At the HISS level, a substitutional Sb at a Si dangling-bond site with two C and one N back bonds near the nitrided SiO2/4H-SiC(11-20) interface (0.7 Å into the 4H-SiC from interface 2) (remark: one site in one model; shallow levels aren't counted) shows a lowest-energy charge state throughout the 4H-SiC gap of 0.00 e.